Simulation summary

4H-SiC (P63mc) with Be on 6.25% of the C sites (3.0×10²¹ cm⁻³), periodic array of neutral dopants, site beside 4 Si (quasi-cubic), at the undoped r2SCAN lattice, site symmetry 3m, no spin-orbit coupling; HSE06 on r²SCAN geometries (remark: not checked against measurements; another form is close in energy, and other methods may prefer it; the valence band edge is ill-defined); calculated centroid of the majority-spin Be p-derived in-gap level, measured from the valence band maximum 0.58 eV; calculated lowest energy of the majority-spin Be p-like state in the forbidden gap, measured from the valence-band maximum 0.20 eV; calculated top of the spin-majority Be p states within the gap relative to the valence band maximum 0.83 eV; degree of filling of the majority-spin beryllium p level in the forbidden gap 100 %; Be character of the majority-spin Be p level in the band gap 29 %